{"formula": "Ge(111) with every top Ge atom bearing a single F", "case": "etch step (*Ge)3GeF + H2O(g) → (*Ge)2GeF(OH) + *GeH (H2O breaking the Ge-Ge back bond), 1.25 nm² supercell", "xc": "r2SCAN+rVV10", "Ge-O separation at the saddle point (bond formed in the reaction) [angstrom]": 1.83, "Ge-H separation at the saddle point (bond formed in the reaction) [angstrom]": 1.68, "O-H separation at the saddle point (bond broken in the reaction) [angstrom]": 1.36, "Ge-Ge distance at the transition state, a bond that the reaction breaks [angstrom]": 3.28, "lower limit of the imaginary vibrational frequency at the transition state [cm⁻¹]": 745}